Simulation summary

Ta substituting for Ge in pyrite-type GeN2 in Pa-3 (1 in 8) was studied in DD-PBE0, where its calculated largest energy gap near the Fermi level equals 0.904 eV, its net magnetic moment of the simulation cell (spin only) equals 1 Bohr magnetons and its highest spin moment of any atom equals 0.466 Bohr magnetons.